Simulation summary

crystal; system; functional; remark; ⁶⁷Zn quadrupole coupling C_Q (eQV_zz/h) [MHz]
low-density amorphous InGaZnO4 (5.53 g/cm³); Zn atom (bonded to 4 O at 1.93 to 2.06 Å), defect-free, quenched sample 1; HSE06 on r2SCAN geometries; "such values missed their lab check; a learned potential made the glass"; -22.8